bare tungsten(110), reaction MoOCl4 → MoOCl3* + Cl* at a full inhibitor layer of butanethiol (bound by BuSH → C4H9S* + ½ H2; 6.1 per nm²), cell footprint 1.48 nm², gas pressure set to 10 Pa; transition-state theory on rev-vdW-DF2//r2SCAN+rVV10 (remark: not checked against measurements; each molecule is taken to wait as the bound ion; from a constrained structure, not a true saddle; the inhibitors move aside, over an unknown barrier; the top may be a constrained point on the way into the layer; with estimated vibrations); log10 of the backward rate constant (s⁻¹) at 400 °C: 0.6
bare ruthenium(0001), reaction RuO4 → RuO3* + O* at a full inhibitor layer of butanoic acid (bound by nPrCOOH → C4H7O2* + ½ H2; 6.3 per nm²), less one molecule per cell,, cell footprint 1.57 nm², gas pressure set to 10 Pa; transition-state theory on rev-vdW-DF2//r2SCAN+rVV10 (remark: not checked against measurements; from a constrained structure, not a true saddle; the inhibitors move aside, over an unknown barrier; the rate leaves out the wait in a deeper state, so may be far too fast; the top may be a constrained point on the way into the layer; with estimated vibrations); log10 of the backward rate constant (s⁻¹) at 250 °C: -29.5; lg of the reactive collision probability at the surface at 250 °C: -5.1
bare TiN(100) slab, reaction Mo(cht)(CO)3 → C10H7MoO3* + H* (by C-H scission, on the surface's metal atoms; Mo(cht)(CO)3 = tricarbonyl(cycloheptatriene)molybdenum) at a full inhibitor layer of 3-hexyne (bound by hexyne → C6H9* + ½ H2; 2.8 per nm²), less one molecule per cell,, cell footprint 1.78 nm², gas pressure set to 10 Pa; transition-state theory on r2SCAN+rVV10 (remark: not checked against measurements; from a constrained structure, not a true saddle; other bonds change too; with estimated vibrations); log10 of the backward rate constant (s⁻¹) at 250 °C: 8.8; lg of the reactive collision probability at the surface at 250 °C: -9.3
bare molybdenum(110), reaction [O]* + Mo(cht)(CO)3 → [O]Mo(cht)(CO)2* + CO (Mo(cht)(CO)3 = tricarbonyl(cycloheptatriene)molybdenum) at a full inhibitor layer of acetic acid (bound by AcOH → C2H3O* + O* + ½ H2; 3.9 per nm²), cell footprint 1.54 nm², gas pressure set to 10 Pa; transition-state theory on r2SCAN+rVV10 (remark: not checked against measurements; a spectator ligand has slipped on or left its metal; from a constrained structure, not a true saddle; with estimated vibrations); log10 of the backward rate constant (s⁻¹) at 250 °C: 8.1
bare copper(111), reaction C12H28NSi* + H2 → SiMe2(nOct)(NMe2) + H* at a full inhibitor layer of (dimethylamino)dimethyl(octyl)silane (bound by SiMe2(nOct)(NMe2) → SiC12H28N* + ½ H2; 1.3 per nm²), cell footprint 1.48 nm², gas pressure set to 10 Pa; transition-state theory on r2SCAN+rVV10 (remark: this method missed its lab check on layers' densities and losses; crowded by its periodic images); log10 of the backward rate constant (s⁻¹) at 250 °C: 1.3; lg of the reactive collision probability at the surface at 250 °C: -5.7
disordered RuO2 adlayer on Ru(0001) with surface OH coverage of 3.8 per nm² (model of native RuOx on Ru), reaction O-H* + MoO2Br2 → O-MoO2Br* + HBr, cell footprint 1.57 nm², gas pressure set to 10 Pa; transition-state theory on r2SCAN+rVV10 (remark: this method missed its lab check on sticking probabilities; one patch of a glass that a learned potential made; the product isn't quite the equation's); log10 of the backward rate constant (s⁻¹) at 250 °C: 12.0
clean CoSi2(111) whose top three atomic planes are Si, Co and Si, in that order, reaction Hf(NMe2)4 → C8H23HfN4* + H* (by C-H scission; Hf(NMe2)4 = tetrakis(dimethylamido)hafnium) at a full inhibitor layer of butanethiol (bound by BuSH → C4H9S* + H*; 3.6 per nm²), cell footprint 1.10 nm², gas pressure set to 10 Pa; transition-state theory on optB88-vdW//r2SCAN+rVV10 (remark: not checked against measurements; a product has no bond to the surface, and might desorb; from a constrained structure, not a true saddle; with estimated vibrations); log10 of the backward rate constant (s⁻¹) at 250 °C: 7.8
hydroxylated hexagonal La2O3(0001), with 10.0 OH per nm², reaction [C6H6N]* + HfCl4 → Cl* + [C6H6N]HfCl3 at a full inhibitor layer of aniline (bound by aniline + OH* → C6H6N* + H2O; 3.3 per nm²), 1.20 nm² cell, gas at 10 Pa; transition-state theory on rev-vdW-DF2//r2SCAN+rVV10 (remark: not checked against measurements; from a constrained structure, not a true saddle; in the adsorbed product the ligand only bridges to the surface; other bonds change too; the constraint may raise the top; the products lie above the transition state; the slab has a lower form; the surface has many forms, and lower ones may exist; with estimated vibrations); log10 of the backward rate constant (s⁻¹) at 250 °C: 4.1
amorphous Al2O3 with 7.2×10¹⁴ OH/cm², reaction O-H* + MoCl5 → O-MoCl4* + HCl at a full inhibitor layer of acetylacetone (enol) (bound by Hacac + OH* → C5H7O2* + H2O; 3.6 per nm²), less one molecule per cell,, cell footprint 1.11 nm², gas pressure set to 10 Pa; transition-state theory on optB88-vdW//r2SCAN+rVV10 (remark: not checked against measurements; a product has no bond to the surface, and might desorb; a surface atom is drawn up, over an unknown barrier; from a constrained structure, not a true saddle; one patch of a glass that a learned potential made; the slab has a lower form; the top may be a constrained point on the way into the layer; with estimated vibrations); log10 of the backward rate constant (s⁻¹) at 400 °C: 2.7
bare amorphous HfO2 surface, reaction Ru(tmm)(CO)3 → Ru(tmm)(CO)2* + CO (Ru(tmm)(CO)3 = tricarbonyl(trimethylenemethane)ruthenium), cell footprint 1.19 nm², gas pressure set to 10 Pa; transition-state theory on rev-vdW-DF2//r2SCAN+rVV10 (remark: this method missed its lab check on sticking probabilities; one patch of a glass that a learned potential made); log10 of the backward rate constant (s⁻¹) at 250 °C: 6.5; lg of the reactive collision probability at the surface at 250 °C: -9.8
a-Si3N4 slab terminated by NH2 (4.3 nm⁻²) and NH (4.3 nm⁻²), reaction [C4H10O3Si]H* + MoCl5 → [C4H10O3Si]MoCl4* + HCl at a full inhibitor layer of butyltrihydroxysilane (bound by Si(nBu)(OH)3 + NH2* → SiC4H11O3* + NH3; 3.4 per nm²), cell footprint 1.16 nm², gas pressure set to 10 Pa; transition-state theory on r2SCAN+rVV10 (remark: not checked against measurements; from a constrained structure, not a true saddle; its edge-sharing tetrahedra may be unusually reactive; one patch of a glass that a learned potential made; the slab has a lower form; with estimated vibrations); log10 of the backward rate constant (s⁻¹) at 400 °C: 10.0; lg of the reactive collision probability at the surface at 400 °C: -8.3
Si(100)-(2×1) with two Cl per dimer, one on each dimer atom, reaction Cl* + HfCp(NMe2)3 → NMe2* + Hf(C5H5)Cl(NMe2)2 (HfCp(NMe2)3 = (cyclopentadienyl)tris(dimethylamido)hafnium), cell footprint 1.18 nm², gas pressure set to 10 Pa; transition-state theory on r2SCAN+rVV10 (remark: this method missed its lab check on sticking probabilities; a lower path may exist); log10 of the backward rate constant (s⁻¹) at 250 °C: -8.1; lg of the reactive collision probability at the surface at 250 °C: -15.7
hydroxylated monoclinic ZrO2(-111), with 4.5 bridging OH per nm², carrying the product of O-H* + Ru(dmpd)2 → O-Ru(dmpd)* + Hdmpd, reaction Ru(dmpd)* + H2 → RuH(dmpd)* + H* (with that H on an atom that held the fragment), cell footprint 1.33 nm², gas pressure set to 10 Pa; transition-state theory on HSE06-D3(BJ)//r2SCAN+rVV10 (remark: not checked against measurements; the precursor's own reaction is doubtful); log10 of the backward rate constant (s⁻¹) at 250 °C: 5.0
OH-covered wurtzite CoO(0001) (5.7 bridging OH/nm²) as a model for the native oxide on Co, reaction MoCl5 → MoCl4* + Cl* at a full inhibitor layer of 3-hexyne (bound by hexyne + H* → C6H11*; 2.8 per nm²), less one molecule per cell,, cell footprint 1.40 nm², gas pressure set to 10 Pa; transition-state theory on rev-vdW-DF2//r2SCAN+rVV10 (remark: not checked against measurements; a surface atom is drawn up, over an unknown barrier; this method nearly closes the oxide's gap; with estimated vibrations); log10 of the backward rate constant (s⁻¹) at 400 °C: 9.3
amorphous SiO2 with 4.1×10¹⁴ OH/cm², reaction O-H* + Ta(NtBu)(NMe2)3 → O-Ta(NtBu)(NMe2)2* + HNMe2 (Ta(NtBu)(NMe2)3 = (tert-butylimido)tris(dimethylamido)tantalum) at a full inhibitor layer of (dimethylamino)trimethylsilane (bound by SiMe3(NMe2) + H* → SiC3H9* + C2H7N; 2.8 per nm²), less one molecule per cell,, cell footprint 1.45 nm², gas pressure set to 10 Pa; transition-state theory on HSE06-D3(BJ)//r2SCAN+rVV10 (remark: not checked against measurements; includes a rearrangement of the surface; one patch of a glass that a learned potential made; the slab has a lower form; with estimated vibrations); log10 of the backward rate constant (s⁻¹) at 250 °C: 6.8; lg of the reactive collision probability at the surface at 250 °C: -0.8
amorphous InGaZnO4 with 6.9 OH per nm², reaction MoOCl4 → MoOCl3* + Cl*, 1.16 nm² cell, gas at 10 Pa; transition-state theory on HSE06-D3(BJ)//r2SCAN+rVV10 (remark: r2SCAN+rVV10 missed its lab check on sticking probabilities; a higher saddle may lie on the way; one patch of a glass that a learned potential made; other bonds change too; the slab has a lower form); log10 of the backward rate constant (s⁻¹) at 250 °C: 10.4
model native oxide of Cu: Cu2O(100), bridging OH coverage 5.6 per nm², reaction O-H* + MoO2(acac)2 → O-MoO2(acac)* + Hacac (MoO2(acac)2 = bis(acetylacetonato)dioxomolybdenum), cell footprint 1.43 nm², gas pressure set to 10 Pa; transition-state theory on optB88-vdW//r2SCAN+rVV10 (remark: r2SCAN+rVV10 missed its lab check on sticking probabilities; a lower path may exist; a structure isn't fully relaxed; crowded by its periodic images; the saddle covers only part of the step); log10 of the backward rate constant (s⁻¹) at 250 °C: 10.0
distorted bare cubic TaN(100) surface, reaction Hf(NMe2)4 → C8H23HfN4* + H* (by C-H scission, on the surface's metal atoms; Hf(NMe2)4 = tetrakis(dimethylamido)hafnium) at a full inhibitor layer of ethanol (bound by EtOH → C2H5O* + ½ H2; 7.8 per nm²), less one molecule per cell,, cell footprint 1.54 nm², gas pressure set to 10 Pa; transition-state theory on optB88-vdW//r2SCAN+rVV10 (remark: not checked against measurements; a product has no bond to the surface, and might desorb; its electronic state is in doubt; the ideal slab's distortion is peculiar to this cell; with estimated vibrations); log10 of the backward rate constant (s⁻¹) at 250 °C: 2.3
amorphous MoO3 with 4.1 OH per nm² (a model of molybdenum's native oxide), reaction O-H* + Ru(tmm)(CO)3 → O-Ru(CO)3(tmm·H)* (Ru(tmm)(CO)3 = tricarbonyl(trimethylenemethane)ruthenium) at a full inhibitor layer of pyridine (bound by pyridine → C5H4N* + H*; 2.0 per nm²), 1.46 nm² cell, gas at 10 Pa; transition-state theory on HSE06-D3(BJ)//r2SCAN+rVV10 (remark: not checked against measurements; a structure isn't fully relaxed; from a constrained structure, not a true saddle; its electronic state is in doubt; one patch of a glass that a learned potential made; with estimated vibrations); log10 of the backward rate constant (s⁻¹) at 250 °C: 4.3
bare cobalt(0001), reaction HfCp2Cl2 → C10H9Cl2Hf* + H* (by C-H scission; HfCp2Cl2 = dichlorobis(cyclopentadienyl)hafnium), cell footprint 0.84 nm², gas pressure set to 10 Pa; transition-state theory on optB88-vdW//r2SCAN+rVV10 (remark: r2SCAN+rVV10 missed its lab check on sticking probabilities; with estimated vibrations); log10 of the backward rate constant (s⁻¹) at 250 °C: 3.9; lg of the reactive collision probability at the surface at 250 °C: 0.0
bare Ir(111), reaction MoO2Cl2 → MoO2Cl* + Cl* at a full inhibitor layer of butanethiol (bound by BuSH → C4H9S* + ½ H2; 5.7 per nm²), less one molecule per cell,, 1.59 nm² cell, gas at 10 Pa; transition-state theory on optB88-vdW//r2SCAN+rVV10 (remark: not checked against measurements; from a constrained structure, not a true saddle; the top may be a constrained point on the way into the layer; with estimated vibrations); log10 of the backward rate constant (s⁻¹) at 400 °C: 4.4